Computed values

aqueous [CrO2F(OH)], tetrahedral, singlet by B3LYP-D4/C-PCM with no outer waters → highest normal-mode frequency (harmonic) 3665 1/cm
[Ga(C4H5NO2)(OH)(H2O)4]²⁺(aq), octahedral, singlet, ligand bound by 1 carbonyl O, protonated at amide N; ligand, in any protonation state: succinimidate by B3LYP-D4/C-PCM with no outer waters → highest normal-mode frequency (harmonic) 3811 1/cm
aqueous C10H9N2⁺ ion, singlet, protonated at ring N; ligand, in any protonation state: 2,2′-bipyridine by B3LYP-D4/C-PCM with no outer waters → highest normal-mode frequency (harmonic) 3424 1/cm
aqueous [Au(C2H7NO)(H2O)]⁺, linear, singlet, ligand bound by 1 amine N, protonated at alcohol O; ligand, in any protonation state: ethanolamine by B3LYP-D4/C-PCM with no outer waters → highest normal-mode frequency (harmonic) 3799 1/cm
[TaCl2(OH)3(H2O)] (solvent: water), singlet octahedral complex by B3LYP-D4/C-PCM with no outer waters → highest normal-mode frequency (harmonic) 3822 1/cm
[Hf(C2H2O3)(OH)2(H2O)3] (solvent: water), pentagonal bipyramidal, singlet, ligand bound by 1 alcohol O and 1 carboxyl O; ligand, in any protonation state: glycolate by B3LYP-D4/C-PCM with no outer waters → highest normal-mode frequency (harmonic) 3838 1/cm
[CrF(H2O)5]²⁺(aq), S = 3/2 state in an octahedral environment by B3LYP-D4/C-PCM with no outer waters → highest normal-mode frequency (harmonic) 3797 1/cm
[Mg(HPO4)(H2O)5] (solvent: water), octahedral, singlet, ligand bound by 1 phosphoryl O, protonated at phosphoryl O; ligand, in any protonation state: phosphate by B3LYP-D4/C-PCM with no outer waters → highest normal-mode frequency (harmonic) 3842 1/cm
hydrated SO4²⁻ ion in solution, singlet; ligand, in any protonation state: sulfate by B3LYP-D4/C-PCM with no outer waters → highest normal-mode frequency (harmonic) 1027 1/cm
[Sn(HO2)(OH)4(H2O)]⁻ anion in water, octahedral, singlet, ligand bound by 1 O, protonated at O; ligand, in any protonation state: peroxide by B3LYP-D4/C-PCM with no outer waters → highest normal-mode frequency (harmonic) 3796 1/cm
aqueous CH3N4⁺, singlet, protonated at ring N ×2; ligand, in any protonation state: tetrazolate by B3LYP-D4/C-PCM with no outer waters → highest normal-mode frequency (harmonic) 3527 1/cm
aqueous C3H8NO3⁺ ion, singlet, protonated at alcohol O, amine N and carboxyl O; ligand, in any protonation state: L-serinate by B3LYP-D4/C-PCM with no outer waters → highest normal-mode frequency (harmonic) 3797 1/cm